HSE06+rVV10 on r2SCAN+rVV10 geometries run on one Cd atom on a free-standing pristine MoSe2 monolayer with the trigonal prismatic 1H structure (remark: not checked against measurements) finished: penetration barrier through the sheet from the landing site = 4.71 eV